Computed values

Q: What does r2SCAN + T-matrix and Boltzmann transport give for Na in an interstitial position (Na_i) in zinc blende indium(III) phosphide (charge state +1, free-carrier scattering neglected, defect concentration 1 × 10²⁰ cm⁻³) (remark: this method missed its lab check on dopants that give free carriers; the defect's scattering is probably a little low)?
A: The average defect scattering rate of 0.5 THz phonons from the force-constant difference alone is 0.017 ns⁻¹, the average defect scattering rate of 1 THz phonons from the force-constant difference alone is 0.53 ns⁻¹, the average defect scattering rate of 1.5 THz phonons from the force-constant difference alone is 6.7 ns⁻¹, the average defect scattering rate of 2 THz phonons from the force-constant difference alone is 45 ns⁻¹ and the average defect scattering rate of 3 THz phonons from the force-constant difference alone is 97 ns⁻¹.

Task: estimate the r2SCAN + T-matrix and Boltzmann transport result for Ca on C's site in C (Fd-3m) (charge +2, 2 unpaired electrons, no free-carrier scattering, 1e20 defects/cm³) (remark: this method missed its lab check on dopants that give free carriers; leaves out scattering by the defect's spin or reorientation; rough, as its spin state depends on the k-points).
Answer: average defect scattering rate of 4 THz phonons from the force-constant difference alone 6.0 ns⁻¹, average defect scattering rate of 6 THz phonons from the force-constant difference alone 180 ns⁻¹, average defect scattering rate of 8 THz phonons from the force-constant difference alone 530 ns⁻¹, average defect scattering rate of 12 THz phonons from the force-constant difference alone 90 ns⁻¹, average defect scattering rate of 16 THz phonons from the force-constant difference alone 170 ns⁻¹ and average defect scattering rate of 24 THz phonons from the force-constant difference alone 140 ns⁻¹

Task: estimate the r2SCAN + T-matrix and Boltzmann transport result for Bi on the Ga site (Bi_Ga) in wurtzite gallium(III) nitride (charge state +2, free-carrier scattering neglected, defect concentration 1 × 10²⁰ cm⁻³) (remark: this method missed its lab check on dopants that give free carriers; the defect's scattering is probably a little low).
Answer: average defect scattering rate of 1 THz phonons from the force-constant difference alone 0.023 ns⁻¹, average defect scattering rate of 1.5 THz phonons from the force-constant difference alone 0.14 ns⁻¹, average defect scattering rate of 2 THz phonons from the force-constant difference alone 0.50 ns⁻¹, average defect scattering rate of 3 THz phonons from the force-constant difference alone 3.6 ns⁻¹, average defect scattering rate of 4 THz phonons from the force-constant difference alone 37 ns⁻¹ and average defect scattering rate of 6 THz phonons from the force-constant difference alone 34 ns⁻¹

Task: estimate the r2SCAN + T-matrix and Boltzmann transport result for Mg in an interstitial position (Mg_i) in monoclinic hafnium dioxide (charge state +2, free-carrier scattering neglected, defect concentration 1 × 10²⁰ cm⁻³) (remark: this method missed its lab check on dopants that give free carriers; the defect's scattering is probably a little low; the host's anharmonic force constants fit less well than usual).
Answer: average defect scattering rate of 1.5 THz phonons from the force-constant difference alone 3.4 ns⁻¹, average defect scattering rate of 2 THz phonons from the force-constant difference alone 11 ns⁻¹, average defect scattering rate of 3 THz phonons from the force-constant difference alone 70 ns⁻¹, average defect scattering rate of 4 THz phonons from the force-constant difference alone 80 ns⁻¹, average defect scattering rate of 6 THz phonons from the force-constant difference alone 110 ns⁻¹ and average defect scattering rate of 8 THz phonons from the force-constant difference alone 100 ns⁻¹

Q: What does r2SCAN + T-matrix and Boltzmann transport give for interstitial N in wurtzite ZnO (P63mc) (charge +1, 2 unpaired electrons, no free-carrier scattering, 1e20 defects/cm³) (remark: this method missed its lab check on dopants that give free carriers; the defect's scattering is probably a little low; leaves out scattering by the defect's spin or reorientation; the longest shear waves are probably too slow; rough, as an atom is too loosely held to be harmonic)?
A: The average defect scattering rate of 0.5 THz phonons from the force-constant difference alone is 0.023 ns⁻¹ and the average defect scattering rate of 1 THz phonons from the force-constant difference alone is 0.30 ns⁻¹.

Task: estimate the PBEsol (partly with r2SCAN force constants) + T-matrix and Boltzmann transport result for Sc on Zn's site in ZnInGaO4 (R3m) (ordered model, charge +1, no free-carrier scattering, 1e20 defects/cm³) (remark: the same calculation in r2SCAN missed its lab check on dopants that give free carriers; the defect's scattering is probably a little low; the real, disordered material conducts heat much less well).
Answer: average defect scattering rate of 0.5 THz phonons from the force-constant difference alone 0.0035 ns⁻¹, average defect scattering rate of 1 THz phonons from the force-constant difference alone 0.052 ns⁻¹, average defect scattering rate of 1.5 THz phonons from the force-constant difference alone 0.31 ns⁻¹ and average defect scattering rate of 2 THz phonons from the force-constant difference alone 1.1 ns⁻¹

Q: What does PBEsol (partly with r2SCAN force constants) + T-matrix and Boltzmann transport give for Ta in an interstitial position (Ta_i) in cubic boron phosphide (charge state +1, free-carrier scattering neglected, defect concentration 1 × 10²⁰ cm⁻³) (remark: the same calculation in r2SCAN missed its lab check on dopants that give free carriers; from a small supercell, whose images affect the defect strongly)?
A: The average defect scattering rate of 1.5 THz phonons from the force-constant difference alone is 1.0 ns⁻¹, the average defect scattering rate of 2 THz phonons from the force-constant difference alone is 3.8 ns⁻¹, the average defect scattering rate of 3 THz phonons from the force-constant difference alone is 33 ns⁻¹, the average defect scattering rate of 4 THz phonons from the force-constant difference alone is 150 ns⁻¹, the average defect scattering rate of 6 THz phonons from the force-constant difference alone is 180 ns⁻¹ and the average defect scattering rate of 8 THz phonons from the force-constant difference alone is 200 ns⁻¹.

Q: What does r2SCAN + T-matrix and Boltzmann transport give for Br on the C site (Br_C) in 3C-silicon carbide (charge state +1, free-carrier scattering neglected, defect concentration 1 × 10²⁰ cm⁻³) (remark: this method missed its lab check on dopants that give free carriers; the defect's scattering is probably a little low)?
A: The average defect scattering rate of 2 THz phonons from the force-constant difference alone is 0.16 ns⁻¹, the average defect scattering rate of 3 THz phonons from the force-constant difference alone is 1.1 ns⁻¹, the average defect scattering rate of 4 THz phonons from the force-constant difference alone is 7.0 ns⁻¹, the average defect scattering rate of 6 THz phonons from the force-constant difference alone is 290 ns⁻¹, the average defect scattering rate of 8 THz phonons from the force-constant difference alone is 90 ns⁻¹ and the average defect scattering rate of 12 THz phonons from the force-constant difference alone is 110 ns⁻¹.

Task: estimate the HSE06 (partly with r2SCAN force constants) + T-matrix and Boltzmann transport result for H on the As site (H_As) in zinc blende indium(III) arsenide (charge state 0, off-center H resembling a vacancy-interstitial pair, defect density 1e20 cm⁻³) (remark: the same calculation in r2SCAN missed its lab check; from a small supercell, whose images affect the defect strongly).
Answer: average defect scattering rate of 0.5 THz phonons from the force-constant difference alone 0.38 ns⁻¹, average defect scattering rate of 1 THz phonons from the force-constant difference alone 25 ns⁻¹, average defect scattering rate of 1.5 THz phonons from the force-constant difference alone 73 ns⁻¹ and average defect scattering rate of 2 THz phonons from the force-constant difference alone 83 ns⁻¹

Task: estimate the r2SCAN + T-matrix and Boltzmann transport result for As on Zn's site in ZnTe (F-43m) (charge +1, no free-carrier scattering, 1e20 defects/cm³) (remark: this method missed its lab check on dopants that give free carriers; the defect's scattering is probably a little low).
Answer: average defect scattering rate of 0.5 THz phonons from the force-constant difference alone 0.73 ns⁻¹, average defect scattering rate of 1 THz phonons from the force-constant difference alone 39 ns⁻¹, average defect scattering rate of 1.5 THz phonons from the force-constant difference alone 63 ns⁻¹ and average defect scattering rate of 2 THz phonons from the force-constant difference alone 33 ns⁻¹

Q: What does PBEsol (partly with r2SCAN force constants) + T-matrix and Boltzmann transport give for Cl in an interstitial position (Cl_i) in c-boron nitride (charge state +1, free-carrier scattering neglected, defect concentration 1 × 10²⁰ cm⁻³) (remark: the same calculation in r2SCAN missed its lab check on dopants that give free carriers; the defect's scattering is probably a little low; from a small supercell, whose images affect the defect strongly; rough, as an atom is too loosely held to be harmonic; rough, as its distortion may be an artifact of one k-point)?
A: The average defect scattering rate of 3 THz phonons from the force-constant difference alone is 430 ns⁻¹, the average defect scattering rate of 4 THz phonons from the force-constant difference alone is 94 ns⁻¹, the average defect scattering rate of 6 THz phonons from the force-constant difference alone is 44 ns⁻¹, the average defect scattering rate of 8 THz phonons from the force-constant difference alone is 34 ns⁻¹, the average defect scattering rate of 12 THz phonons from the force-constant difference alone is 97 ns⁻¹ and the average defect scattering rate of 16 THz phonons from the force-constant difference alone is 140 ns⁻¹.